Simulation summary

| Formula | System | Method | Remark | Result |
|---|---|---|---|---|
| amorphous phase of SiO2 | one NO molecule, at one cell's lowest site, centred 3.19 Å from the nearest atom of the undisturbed glass, closest contact N to O 2.97 Å | PBE0-D3(BJ) on r2SCAN+rVV10 geometries | not checked against measurements; a learned potential made the glass; the search can miss sites where the gas takes an electron or reacts | dissolution energy (referenced to the free gas, negative if favorable) -0.29 eV |
| polar orthorhombic (Pca21) HfO2 with Sr on 3.12% of the cation sites and compensating vacancies on 1.56% of the O sites | (001) film at -3% biaxial strain, one quasi-random Hf31SrO63 cell, uniform polarization reversal with the polar and spacer layers swapping roles | r2SCAN+rVV10 | not checked against measurements | ferroelectric switching barrier 93.1 meV per formula unit; reaction energy of polarization switching, E_final − E_initial, without dopant rearrangement 32.7 meV per formula unit; spontaneous polarisation along c, taken as half the switched charge 58.7 μC/cm² |
| O-atom loss on electron ionization of gaseous SnOI (products: SnI⁺ + O + 2 e⁻) | - | ωB97M-V//ωB97X-D3(BJ) | not checked against measurements | thermochemical reaction threshold ΔE(0 K) 10.36 eV |
| the reaction CH4* → CH3* + H* on Si-terminated hexagonal MoSi2(10-11) | - | harmonic transition-state theory on r2SCAN+rVV10//rev-vdW-DF2 | the same calculation in rev-vdW-DF2 missed its lab check on barriers | base-10 logarithm of the forward reaction rate constant in s⁻¹ at 200 °C -4.4; base-10 logarithm of the forward reaction rate constant in s⁻¹ at 300 °C -1.9; base-10 logarithm of the forward reaction rate constant in s⁻¹ at 400 °C -0.2; log10 of the reverse rate coefficient in s⁻¹ per surface site at 300 °C, for unit coverages of the reacting species -4.3; log10 of the reaction probability per incident gas molecule at 300 °C -13.2 |